## the Σ73 (1 1 12)[1-10] symmetric tilt grain boundary in bcc Ta
PBEsol + Landauer transport results
remark: the same calculation in r2SCAN missed its lab check
RA: 0.489 fΩ m²
⟨R⟩, average electron reflection probability: 47.0 %
areal Landauer conductance: 0.9622 ×10¹⁵ S/m²

## AlMe2Cl adsorbed on α-cristobalite SiO2(101) with 2.4 OSiMe3 and 2.4 OH per nm², coverage 0.61 × 10¹⁴ cm⁻², molecular state
RPA+rSE@PBEsol//r²SCAN+rVV10 results
remark: not checked against measurements; distant slab atoms move, so it may depend on the cell's size; one of several forms of this termination; counts from the monomer, though the vapour can be largely dimers
adsorption energy (negative if bound): -1.15 eV

## S⁻ formation from gas-phase IrS3⁻ by neutral loss of IrS2
ωB97M-V//ωB97X-D3(BJ) results
remark: not checked against measurements; spin-contaminated
fragmentation energy at 0 K: 4.82 eV

## aqueous [Ca(NO3)(H2O)6]⁺ ion, distorted dodecahedral, singlet, ligand bound by 2 O; ligand, in any protonation state: nitrate
B3LYP-D4/C-PCM with no outer waters results
length of the shortest bond between Ca and the ligand's O: 2.497 Å
longest bond length from Ca to the ligand's O: 2.597 Å
shortest Ca–O(water) distance: 2.418 Å
longest Ca–OH2 bond length: 2.466 Å

## [Hf(OH)6]2- + C6H8O7 = [Hf(C6H5O7)(OH)3]2- + 3 H2O (aqueous), ligand, in any protonation state: citrate
r²SCAN-D4/SMD//B3LYP-D4 with 12 explicit outer waters results
remark: not checked against measurements, and ωB97M-V/SMD's mean absolute error on binding constants is 1.8 log units; a structure keeps a stray imaginary mode
log_10 K (25 °C): 18.0

## RhCl* on Al/Rh-terminated RhAl(110)
RPBE//rev-vdW-DF2 results
remark: the same calculation in rev-vdW-DF2 missed its lab check
formation energy w.r.t. Rh(s) + HCl(g) + H2(g): 0.03 eV

## amorphous InGaZnO4 with a low mass density of 4.75 g cm⁻³, In atom (bonded to 6 O; 3.77 Å from the defect) at interstitial H (charge -1; as a hydroxyl; nearest metals In at 2.5 Å, Zn at 2.5 Å, In at 2.8 Å, Ga at 2.9 Å and In at 3.0 Å)
LAK on r²SCAN geometries results
remark: such values missed their lab check, which had only other elements; a learned potential made the glass; metals trap two of the electrons, and in HSE06 such forms are almost never as stable as charge +1; the sign means little, as η is near 1
¹¹⁵In quadrupolar coupling constant C_Q: 221 MHz

## gaseous GeMe2(CF3), name: dimethyl(trifluoromethyl)germanium
B2GP-PLYP-D3(BJ)//ωB97X-D3(BJ) results
remark: not checked against measurements
vertical ionization potential: 8.29 eV
adiabatic IE: 7.23 eV
EA_v: 1.23 eV
adiabatic EA: 2.01 eV
VDE of the anion: 2.62 eV

## orthorhombic antipolar ZrO2 (space group No. 61, Pbca) containing indium on 12.5% and niobium on 12.5% of its cation sites, fully relaxed Zr24In4Nb4O64 supercell, one special quasi-random structure
LDA results
remark: not checked against measurements
ΔE vs. Pca2_1: -12.3 meV per formula unit

## amorphous In-Ga-O with In:Ga = 1:1, In atom (neighbours O at 2.06, 2.12, 2.17, 2.19, 2.30 and 2.45 Å; nearest metal In at 3.16 Å; 5.32 Å from the defect) at an O vacancy (charge +1; the missing O was bonded to 2 In and 1 Ga; nearest metals In at 2.0 Å, Ga at 3.1 Å, In at 3.1 Å, Ga at 3.2 Å and Ga at 3.2 Å)
LAK on r²SCAN geometries results
remark: not checked against measurements; a learned potential made the glass; the isotropic part lacks core polarization; this form is never the stable one in HSE06
¹¹⁵In Fermi contact hyperfine coupling: 46.2 MHz
principal hyperfine parameter A_ii of ¹¹⁵In (smallest in magnitude): 45.5 MHz
A_mid(¹¹⁵In) (hyperfine principal value of intermediate magnitude): 45.9 MHz
principal value of A(¹¹⁵In) with the largest magnitude: 47.1 MHz

## amorphous oxide with a metal composition of In:Ga:Zn = 10:1:1, metal atom (of those within 4 Å) whose 1s level changes most at interstitial H (charge +1)
r²SCAN ΔSCF results
remark: not checked against measurements; a learned potential made the glass; without the cell's charged background, about 0.2 eV higher per unit of positive charge
Zn 2p ⟨ΔE_b⟩ over 5 Zn sites (zero at the mean Zn binding energy of the film without defects): 0.32 eV
ΔE_B(Zn 2p) relative to the Zn average in the defect-free film (minimum of 5 Zn sites): 0.14 eV
highest Zn 2p core-level shift among 5 Zn sites, relative to the mean Zn 2p binding energy of the defect-free film: 0.50 eV

## freestanding (100)-oriented cubic Fm-3m HfO2 thin film with a thickness of 6 cation layers, uncovered surfaces, symmetry kept fixed
r²SCAN+rVV10 results
remark: not checked against measurements; keeps its phase only while its symmetry is held
E_surf (mean of both faces): 3.0 J/m²
ΔE vs. bulk monoclinic (P21/c): 987.3 meV per cation
ΔE above the lowest-energy configuration found for the same film: 391 meV per cation
unsigned vacuum potential jump ΔV_vac between opposite faces: 0.00 eV

## aqueous cleavage of the Si-Si bond of SiH3-SiH3 (a cluster model of silicon) by HF with acetic acid, 3 additional explicit water molecules, 1 M preassociated etchant, direct pathway without adduct formation
ωB97M-V/SMD//B3LYP-D4 results
remark: this method missed its lab check
Gibbs free energy of activation ΔG‡ at 25 °C for the greatest climb from the reactants or any previously reached minimum: 103.1 kJ mol⁻¹
log10 of the pseudo-first-order Eyring rate constant per bond in s⁻¹ at 25 °C and 1 mol/L preassociated etchant: -5.3

## RhCl(PF3)2* dissociation to Rh(PF3)2* + Cl* on Cl/Rh(111) with an initial coverage of 6.4 Cl atoms/nm², surface cell area 1.57 nm²
harmonic transition-state theory on rev-vdW-DF2 results
remark: this method missed its lab check on clean surfaces' barriers; may be too fast, as any rise to the separated fragments isn't counted
log10 of the forward rate constant in s⁻¹ at 200 °C: 8.3
log10 of the forward rate constant in s⁻¹ at 300 °C: 9.1
log10 of the forward rate constant in s⁻¹ at 400 °C: 9.7

## amorphous oxide with a metal composition of In:Ga:Zn = 1:2:1, 18 Zn atoms, pristine, quenched model 4
HSE06 on r²SCAN geometries results
remark: such values missed their lab check; a learned potential made the glass
mean absolute C_Q(⁶⁷Zn) (all sites): 24.9 MHz
mean abs(C_Q) of ⁶⁷Zn (17 sites, Zn–O CN = 4): 25.1 MHz

## (10-10) face of AlN with all outermost Al singly NH2-terminated and all outermost N singly H-terminated, reaction N-AlMe(OiPr)* + N → N-AlMe(OCMe2)* + NH (hydrogen abstraction by a radical; following N-H* + AlMe2(OiPr) → N-AlMe(OiPr)* + CH4; the grafted Al is bonded to one N and one NH2 of the surface), 0.93 nm² supercell
r²SCAN+rVV10 results
remark: not checked against measurements; no other adsorption site was searched
E_ads before reaction (negative = bound): -0.11 eV